Calculated properties

HSE06 + SOC gives electrons in AlSiTe3 (space group P-31m) a Seebeck coefficient S at T = 300 K and doping concentration 1e+18 cm⁻³ of -498 μV/K, a Seebeck coefficient S at T = 300 K and doping concentration 1e+19 cm⁻³ of -302 μV/K, a Seebeck coefficient S at T = 300 K and doping concentration 1e+20 cm⁻³ of -130 μV/K and a Seebeck coefficient S at T = 300 K and doping concentration 1e+21 cm⁻³ of -47 μV/K.

HSE06 gives mobile holes (h⁺) in tetragonal IrSmSi3 (space group I4mm) a Seebeck coefficient S at T = 300 K and doping concentration 1e+18 cm⁻³ of 4 μV/K, a Seebeck coefficient S at T = 300 K and doping concentration 1e+19 cm⁻³ of 4 μV/K, a Seebeck coefficient S at T = 300 K and doping concentration 1e+20 cm⁻³ of 4 μV/K and a Seebeck coefficient S at T = 300 K and doping concentration 1e+21 cm⁻³ of 3 μV/K.

HSE06 + SOC predicts that holes in Sr2TiO3F2 (space group P4/nmm) has a Seebeck coefficient S at T = 300 K and doping concentration 1e+18 cm⁻³ of 591 μV/K, a Seebeck coefficient S at T = 300 K and doping concentration 1e+19 cm⁻³ of 392 μV/K, a Seebeck coefficient S at T = 300 K and doping concentration 1e+20 cm⁻³ of 195 μV/K and a Seebeck coefficient S at T = 300 K and doping concentration 1e+21 cm⁻³ of 36 μV/K.

r2SCAN + SOC gives holes in KMnO4 (space group Pnma) (remark: The holes are so heavy that they may hop rather than move in bands, which the calculation assumes) a Seebeck coefficient S at T = 300 K and doping concentration 1e+18 cm⁻³ of 740 μV/K, a Seebeck coefficient S at T = 300 K and doping concentration 1e+19 cm⁻³ of 542 μV/K, a Seebeck coefficient S at T = 300 K and doping concentration 1e+20 cm⁻³ of 344 μV/K and a Seebeck coefficient S at T = 300 K and doping concentration 1e+21 cm⁻³ of 152 μV/K.

HSE06 + SOC gives electrons in Cs2PtCl4 (space group P4/mmm) a Seebeck coefficient S at T = 300 K and doping concentration 1e+18 cm⁻³ of -581 μV/K, a Seebeck coefficient S at T = 300 K and doping concentration 1e+19 cm⁻³ of -384 μV/K, a Seebeck coefficient S at T = 300 K and doping concentration 1e+20 cm⁻³ of -196 μV/K and a Seebeck coefficient S at T = 300 K and doping concentration 1e+21 cm⁻³ of -46 μV/K.

HSE06 + SOC gives free carriers (electrons) in trigonal Al3Ca3SbSi2O14 (space group P321) a Seebeck coefficient S at T = 300 K and doping concentration 1e+18 cm⁻³ of -403 μV/K, a Seebeck coefficient S at T = 300 K and doping concentration 1e+19 cm⁻³ of -213 μV/K and a Seebeck coefficient S at T = 300 K and doping concentration 1e+20 cm⁻³ of -69 μV/K.

r2SCAN + SOC gives mobile holes (h⁺) in triclinic SnZnCu2SeS3 (space group P1) (remark: The undoped crystal's own electrons and holes change the coefficient by 10 μV/K or more up to 10¹⁹ per cm³ at 600 K and up to 10¹⁹ at 900 K, and the second set's often at heavier doping and lower temperature too. Those values, of which some even have their sign reversed, hang on the gap, and on giving electrons and holes the same relaxation time. r2SCAN usually makes a gap too narrow. HSE06 gives these bands a gap of 1.16 eV) a Seebeck coefficient S at T = 300 K and doping concentration 1e+18 cm⁻³ of 525 μV/K, a Seebeck coefficient S at T = 300 K and doping concentration 1e+19 cm⁻³ of 334 μV/K, a Seebeck coefficient S at T = 300 K and doping concentration 1e+20 cm⁻³ of 180 μV/K and a Seebeck coefficient S at T = 300 K and doping concentration 1e+21 cm⁻³ of 72 μV/K.

HSE06 + SOC gives free carriers (electrons) in monoclinic Cs2SiS3 (space group C2/m) a Seebeck coefficient S at T = 300 K and doping concentration 1e+18 cm⁻³ of -561 μV/K, a Seebeck coefficient S at T = 300 K and doping concentration 1e+19 cm⁻³ of -363 μV/K, a Seebeck coefficient S at T = 300 K and doping concentration 1e+20 cm⁻³ of -173 μV/K and a Seebeck coefficient S at T = 300 K and doping concentration 1e+21 cm⁻³ of -37 μV/K.

r2SCAN + SOC gives mobile holes (h⁺) in monoclinic CaSeO4·2H2O (space group C2/c) (remark: The holes are so heavy that they may hop rather than move in bands, which the calculation assumes) a Seebeck coefficient S at T = 300 K and doping concentration 1e+18 cm⁻³ of 778 μV/K, a Seebeck coefficient S at T = 300 K and doping concentration 1e+19 cm⁻³ of 580 μV/K, a Seebeck coefficient S at T = 300 K and doping concentration 1e+20 cm⁻³ of 381 μV/K and a Seebeck coefficient S at T = 300 K and doping concentration 1e+21 cm⁻³ of 180 μV/K.

HSE06 + SOC gives free carriers (electrons) in rhombohedral InGeSe (space group R-3m) a Seebeck coefficient S at T = 300 K and doping concentration 1e+18 cm⁻³ of -174 μV/K and a Seebeck coefficient S at T = 300 K and doping concentration 1e+19 cm⁻³ of -54 μV/K.

HSE06 + SOC gives mobile holes (h⁺) in trigonal MgS2O6F2 (space group P-3) (remark: The holes are so heavy that they may hop rather than move in bands, which the calculation assumes) a Seebeck coefficient S at T = 300 K and doping concentration 1e+18 cm⁻³ of 887 μV/K, a Seebeck coefficient S at T = 300 K and doping concentration 1e+19 cm⁻³ of 688 μV/K, a Seebeck coefficient S at T = 300 K and doping concentration 1e+20 cm⁻³ of 490 μV/K and a Seebeck coefficient S at T = 300 K and doping concentration 1e+21 cm⁻³ of 291 μV/K.

HSE06 predicts that mobile holes (h⁺) in rhombohedral TbCsS2 (space group R-3m) has a Seebeck coefficient S at T = 300 K and doping concentration 1e+18 cm⁻³ of 570 μV/K, a Seebeck coefficient S at T = 300 K and doping concentration 1e+19 cm⁻³ of 373 μV/K, a Seebeck coefficient S at T = 300 K and doping concentration 1e+20 cm⁻³ of 187 μV/K and a Seebeck coefficient S at T = 300 K and doping concentration 1e+21 cm⁻³ of 67 μV/K.